Computed values

| Formula | Symmetry | Case | Functional | Remark | Energy of formation [eV] |
|---|---|---|---|---|---|
| Cu5Ni5Sc2 | Pmmm, #47 | Sc_i^×, 24-atom cell, from the pure elements | PET-OMat-S (machine-learned potential) | - | 0.65 |
| Ti2TaSi3 | P2/m, #10 | Va_Si^× (next to 4 Si, 4 Ta and 4 Ti), 36-atom cell, from the pure elements | DFT-r2SCAN | - | 1.78 |
| Pt2TaSSe5 | Cm, #8 | Va_Pt^× (next to 1 S and 5 Se), 36-atom cell, from the pure elements | SevenNet-0 (machine-learned potential) | doubtful: it includes the strain energy of another functional's geometry | 1.88 |
| Ga2SeS | Cm, #8 | Va_Ga^× (site 6 of 6), 36-atom cell, from the pure elements | optB88-vdW | doubtful: it includes the strain energy of another functional's geometry | 2.46 |
| dihafnium nitride (Hf2N) | Pnnm, #58 | H_i^×, 24-atom cell, N-rich | PET-OMAD-S (machine-learned potential) | - | -0.43 |
| Zn4Sc3La | P4/mmm, #123 | Va_Sc^× (site 3 of 3), 32-atom cell, from the pure elements | DFT-r2SCAN | - | 2.28 |
| AuFe4Ti | F-43m, #216 | Ti_Au^×, 24-atom cell, from the pure elements | DFT-PBEsol | doubtful | -1.20 |
| Ga3In5Se4S4 | P1, #1 | Va_Se^× (site 4 of 4), 32-atom cell, from the pure elements | HSE06+D3(BJ) | doubtful: it includes the strain energy of another functional's geometry | 2.56 |
| LaIrSbO6 | P312 | neutral F interstitial, 27-atom cell, from the pure elements | r2SCAN+D3(BJ) | - | -1.74 |
| In3As2Sb | P63mc | neutral As vacancy (site 1 of 2), 36-atom cell, from the pure elements | DFT-PBEsol | - | 1.94 |
| NbFr2SeBr5 | I4mm, #107 | Br_Nb^×, 36-atom cell, from the pure elements | DFT-HSE06 | doubtful: it includes the strain energy of another functional's geometry | 8.20 |
| ZnCd5Se4Te2 | Cm, #8 | Va_Cd^× (site 5 of 5), 36-atom cell, from the pure elements | DFT-HSE06 | doubtful: it includes the strain energy of another functional's geometry | 3.95 |
| Sn4ZnCu3Sr2 | P-4m2, #115 | Va_Sn^× (site 1 of 3), 30-atom cell, from the pure elements | DFT-PBEsol | - | 1.48 |
| La3SeO3 | R-3 | neutral Se vacancy, 28-atom cell, from the pure elements | MS-PBEl | doubtful: it includes the strain energy of another functional's geometry | 4.52 |
| SnNiAuIn | P3m1, #156 | In_i^×, 36-atom cell, from the pure elements | optPBE-vdW | doubtful: it includes the strain energy of another functional's geometry | 1.79 |
| Ga7N2P2As3 | P1, #1 | N_P^× (site 1 of 2), 28-atom cell, from the pure elements | rMS-RPBEl | doubtful: it includes the strain energy of another functional's geometry | 0.79 |